Within HSE06 on r2SCAN+rVV10 geometries, an unsupported (010) nanosheet comprising 6 cationic layers of m-HfO2 (P21/c) (with 1 NH in place of 1 O per face in a 26 Å² surface unit cell) (remark: not checked against measurements) is found to have a surface energy σ (mean of both faces, relative to the crystal and free NH3 and H2O at 0 K) of 2.06 J/m², a ΔE vs. bulk m-phase (P21/c) and free NH3 and H2O at 0 K of 565.8 meV per cation and a total-energy change per substitution of NH for O on the bare film, with uptake of NH3 and release of H2O (negative when energetically favoured) of 1.041 eV.
a substrate-free ZrO2 film 8 cation layers thick, cut parallel to the (210) plane of the antipolar Pbca crystal (hkl relative to a 10.1 Å × 5.3 Å × 5.1 Å cell, unpassivated) was studied in one-shot HSE06 on r2SCAN+rVV10 orbitals and geometries (remark: not checked against measurements), where its surface energy σ (mean of both faces) equals 1.51 J/m², its energy above the bulk monoclinic (P21/c) polymorph equals 489.7 meV per cation and its parent-crystal ΔE vs. bulk monoclinic (P21/c) equals 54.5 meV per cation.
Within r2SCAN on r2SCAN+rVV10 geometries, an unsupported (110) nanosheet comprising 10 cationic layers of m-Hf0.5Zr0.5O2 (P21/c) (alternating Hf and Zr planes, bare surfaces) (remark: not checked against measurements) is found to have a surface energy σ (mean of both faces) of 1.58 J/m², an energy above the bulk monoclinic (P21/c) polymorph of 376.8 meV per cation, a parent-crystal ΔE vs. bulk monoclinic (P21/c) of 0.3 meV per cation and an abs. face-to-face vacuum-level offset of 0.08 eV.